Task: estimate the BEEF-vdW on rescaled rev-vdW-DF2 geometries result for Ge-substituted C54-TiSi2(131) (one Ti site, 4.6 Å below the Si/Ti-terminated surface) (lattice constants ordered a < b < c) (remark: the same calculation in rev-vdW-DF2 missed its lab check on pure metals).
Answer: Ge_Ti defect formation energy with chemical potentials from solid Ge and solid Ti 4.05 eV